Computed values

[r²SCAN+U] CsKTi₄V₆O₂₄ in R3̄: bulk modulus = 40 GPa
[r²SCAN+U+rVV10] TaVO5 in P4/n: bulk modulus = 61 GPa
[r²SCAN] OsBeGe in P4/nmm: bulk modulus = 210 GPa
[r²SCAN] Nb6C5N in C2/m: bulk modulus = 306 GPa